1. Au1 Ga3 Y1 (space group I4mm, No. 107): DFT-r2SCAN gallium 4p occupation number per atom 2.3, occupied Ga 4p band center relative to the Fermi level -3.90 eV
2. Br6 Mg1 Mn1 Pb1 (space group P-31c, No. 163): r²SCAN+U+rVV10 principal component of the electric field gradient at the lead site -1.19 ×10²¹ V/m², η_Q(Pb) 0.00, principal component of the electric field gradient at the magnesium site 0.029 ×10²¹ V/m², η_Q(Mg) 0.00, Mg NQCC (absolute value) 0.140 MHz, highest nuclear quadrupole resonance frequency of magnesium 0.042 MHz
3. Ba4La4Cu4O9(BO3)3 (space group Pmm2): r²SCAN+U barium 5p occupation number per atom 5.9, occupied Ba 5p band center relative to the Fermi level -12.88 eV, lanthanum 5d occupation number per atom 1.2, occupied La 5d band center relative to the Fermi level -4.61 eV, lanthanum 4f occupation number per atom 0.2, occupied La 4f band center relative to the Fermi level -3.55 eV
4. Nb1 Se6 Ta2 (space group C2/m, No. 12): r²SCAN+rVV10 average imaginary part of the interband relative permittivity (800–2500 nm) 14